Computed values

elementary step CH$_2$C(CH)C(CH$_2$)O* + * → CH$_2$C(C)C(CH$_2$)O* + H* on Ru(10$\bar{1}$1) | optB88-vdW//rev-vdW-DF2 (remark: the same calculation in rev-vdW-DF2 missed its lab check) | activation energy (E$_a$) relative to the adsorbed reactant state: 0.60 eV
the reaction MoCl5* → MoCl4* + Cl* on Mo(110) | optB88-vdW//rev-vdW-DF2 (remark: the same calculation in rev-vdW-DF2 missed its lab check; the path may rise further; it probably has a faster way to split; only an estimate, as no saddle converged; further bonds break past the saddle; the top lies below the separated reactants or products) | activation energy (E$_a$) relative to the adsorbed reactant state: -0.07 eV | E$_{TS}$ − E(gas-phase reactant): -6.24 eV
decomposition of surface-bound SiCl2CH3 to surface-bound SiClCH3 and chlorine adatom on Ni(111) | rev-vdW-DF2 (remark: this method missed its lab check) | activation energy (E$_a$) relative to the adsorbed reactant state: 0.01 eV
Ir(CH$_3$C(O)CC(CH$_3$)O)* → Ir* + CH$_3$C(O)CC(CH$_3$)O* on Ir(111) | r2SCAN+rVV10//rev-vdW-DF2 (remark: the same calculation in rev-vdW-DF2 missed its lab check) | activation energy (E$_a$) relative to the adsorbed reactant state: 0.97 eV
SiCl$_2$N(CH$_3$)$_2$* → N(CH$_3$)$_2$* + SiCl$_2$* on Co/Si-terminated CoSi(100) | rev-vdW-DF2 (remark: this method missed its lab check) | activation energy (E$_a$) relative to the adsorbed reactant state: 0.84 eV
CH$_2$CHCCH* → CH$_2$CHCC* + H* on Al/Co-terminated CoAl(110) | optB88-vdW//rev-vdW-DF2 (remark: the same calculation in rev-vdW-DF2 missed its lab check) | activation energy (E$_a$) relative to the adsorbed reactant state: 0.93 eV | E$_{TS}$ − E(gas-phase reactant): -1.93 eV
the reaction CH3CH* → CH3C* + H* on Ni/Si-terminated NiSi(111) | RPBE//rev-vdW-DF2 | activation energy (E$_a$) relative to the adsorbed reactant state: 1.13 eV
CCCCC* → CCCC* + C* on the Si-terminated (011) surface of MnP-type RhSi (b < a < c) | optB88-vdW//rev-vdW-DF2 (remark: the same calculation in rev-vdW-DF2 missed its lab check) | activation energy (E$_a$) relative to the adsorbed reactant state: 1.88 eV
surface reaction CH$_3$CH$_2$CH* → CH$_3$CH$_2$C* + H* on the Si-terminated PtSi(011) surface (axes b < a < c) | rev-vdW-DF2 (remark: this method missed its lab check) | activation energy (E$_a$) relative to the adsorbed reactant state: 1.56 eV
transformation of surface-bound Mo(NH$_2$)Br$_4$ into surface-bound Mo(HBr)(NH)Br$_3$ on the Mo/N-terminated (001) facet of β-phase Mo$_2$N | r2SCAN+rVV10//rev-vdW-DF2 (remark: the same calculation in rev-vdW-DF2 missed its lab check; may include the slab's own magnetism) | activation energy (E$_a$) relative to the adsorbed reactant state: 2.07 eV
dissociation of adsorbed SiHCl$_2$ into adsorbed SiCl$_2$ and adsorbed H on the Ru/Si-terminated (110) surface of CsCl-type RuSi | rev-vdW-DF2 (remark: this method missed its lab check) | activation energy (E$_a$) relative to the adsorbed reactant state: 0.44 eV
elementary step CH$_2$* + * → CH* + H* on Cu(111) | rev-vdW-DF2 (remark: this method missed its lab check) | activation energy (E$_a$) relative to the adsorbed reactant state: 0.94 eV
reaction Ti(N(CH3)2)4* → Ti(N(CH3)2)3* + N(CH3)2* on Si-terminated C54-TiSi2(111) precovered with 17.6 Ti per nm², surface cell area 1.82 nm² | r2SCAN+rVV10//rev-vdW-DF2 (remark: the same calculation in rev-vdW-DF2 missed its lab check on clean surfaces' barriers; the program warned about an electronic state; the barrier may be too high, as the path starts above the reactants' lowest state) | activation energy (E$_a$) relative to the adsorbed reactant state: 0.30 eV
RhCl(CO)$_2$* dissociation into RhCl(CO)* and CO* on Rh(111) with 4.0 preadsorbed NH per nm², surface cell area 1.01 nm² | RPBE//rev-vdW-DF2 (remark: the barrier may be too high, as the path starts above the reactants' lowest state; the layer rearranges into a higher form than its reference, and a lower one may exist; the saddle is mainly another motion than the bond's breaking) | activation energy (E$_a$) relative to the adsorbed reactant state: 0.45 eV | E$_{TS}$ − E(gas-phase reactant): -1.26 eV | ΔΔE_TS (covered − clean, each vs. gas phase): 0.40 eV
the reaction CH2CC* → CHCC* + H* on Co(0001) | optB88-vdW//rev-vdW-DF2 (remark: the same calculation in rev-vdW-DF2 missed its lab check) | activation energy (E$_a$) relative to the adsorbed reactant state: 0.92 eV
dissociation of adsorbed SiH$_3$F into adsorbed SiH$_3$ and F on Mo/Si-terminated tetragonal MoSi$_2$(110) | RPBE//rev-vdW-DF2 (remark: it probably has a faster way to split) | activation energy (E$_a$) relative to the adsorbed reactant state: 0.70 eV | E$_{TS}$ − E(gas-phase reactant): 0.02 eV